Simulation summary

compound; symmetry; case; functional; remark; result
non-crystalline In–Ga–Zn oxide with [In]:[Ga]:[Zn] = 1:3:6; -; "O atom (bonded to 1 In and 3 Zn; 2.76 Å from the defect) at interstitial H (charge -1; as a hydroxyl; nearest metals Ga at 2.5 Å, Zn at 2.5 Å, In at 3.0 Å, In at 3.0 Å and Ga at 3.0 Å)"; HSE06 on r2SCAN geometries; "such values missed their lab check; a learned potential made the glass; it may ionize in a larger cell; metals trap two of the electrons, and in HSE06 such forms are almost never as stable as charge +1"; nuclear quadrupole coupling constant C_Q of ¹⁷O -2.31 MHz
beta-gallium oxide; C2/m; Ca_Ga–Liᵢ, charge +1, spin 1/2, on the Ga site with 6 O at a mean 2.00 Å, about C1 symmetry, nucleus: Ga with 6 O at 1.94 to 2.07 Å, 2.07 Å from the atom with the most spin; PBEsol on HSE06 geometries; the isotropic part lacks core polarization; "⁶⁹Ga isotropic hyperfine coupling -37.8 MHz; axial hyperfine coupling constant b of ⁶⁹Ga (with A∥ = a + 2b) -0.29 MHz"
amorphous In-Zn oxide (In:Zn = 1:2); -; "O atom (of a hydroxyl; neighbours Zn at 1.89 Å (which has 4 O), Zn at 1.94 Å (4 O), Zn at 2.05 Å (4 O); H at 1.060 Å; 1.06 Å from the defect) at interstitial H (charge +1; as a hydroxyl; nearest metals Zn at 2.4 Å, Zn at 2.4 Å, Zn at 2.5 Å, Zn at 2.6 Å and In at 2.6 Å)"; r2SCAN with half a core hole; "such values missed their lab check; a learned potential made the glass"; "defect-induced shift of the same atom's O K-edge onset 1.23 eV; E_centroid(with defect) − E_centroid(without defect) for the same atom's O K-edge absorption 1.48 eV"
AlSc; Pm-3m; random distribution of Sc on the Al sublattice, 6.1 per 100 lattice sites, i.e. 12% of the Al sublattice, ferromagnetic initialization; PBEsol; relaxed without spin; "density 3.17 g/cc; volumetric strain with respect to the ideal crystal with an equal number of sites (error bar of at least 0.5 percentage points) 3.3 %"
clean Al(111) surface; -; "C atom (in C6H5CoO; bonded to H, 2 C and Co; one of 5 alike) of the adsorbed product of the step CoCp(CO)2 → Co(C5H5)(CO)* + CO*, adsorbate coverage of 0.91 per nm²"; r2SCAN ΔSCF on r2SCAN+rVV10 geometries; "not checked against measurements; the product may have lower forms"; initial-state part of the C 1s shift (relative to C bonded to H, 2 C and Co in gaseous CoCp(CO)2, after adding the adsorbate-free surface's work function) 0.39 eV
amorphous In-Zn oxide (In:Zn = 1:5); -; "O atom (bonded to 1 In and 3 Zn; 3.16 Å from the defect) at an O vacancy (charge 0; the missing O was bonded to 1 In and 3 Zn; nearest metals Zn at 1.7 Å, Zn at 1.9 Å, Zn at 2.0 Å, In at 2.6 Å and Zn at 3.1 Å)"; LAK on r2SCAN geometries; "such values missed their lab check; a learned potential made the glass; it may ionize in a larger cell"; nuclear quadrupole coupling constant C_Q of ¹⁷O 2.27 MHz
niobium nitride; P-6m2; Sb_N defect; r2SCAN; not checked against measurements; E_sol(Sb) vs. bulk Sb and N₂ 10.30 eV
an In dangling bond (backed by two P and one O) near the interface of HfO2 on In-terminated InP(001); -; 0.9 Å into the InP from interface 2, the lower cation-terminated (001) face of InP against HfO2, total charge 0, reaction: In-H → bare In + H in a nearby bond; r2SCAN + transition-state theory with a kT/h prefactor; "one path at one site in one model; the bonds that change differ from those named; not checked against measurements"; "log10 of the ZPE-corrected forward rate constant in s⁻¹ at 125 °C -8.8; log10 of the ZPE-corrected forward rate constant in s⁻¹ at 400 °C 0.3"